| Crystal | Space group | Method | Mixing enthalpy with respect to Cmmm Ni5Sn and Cmmm Ni5Ge [meV atom⁻¹] | Voigt-Reuss-Hill Poisson ratio ν_VRH | Longitudinal acoustic velocity (polycrystalline average) [km s⁻¹] | Isotropic aggregate VS [km s⁻¹] | Debye temperature ΘD from the average sound velocity [K] |
|---|---|---|---|---|---|---|---|
| monoclinic ordered Ni5Sn0.5Ge0.5 | C2/m | DFT (PBEsol) | 11.72 | 0.341 | 5.686 | 2.794 | 416.8 |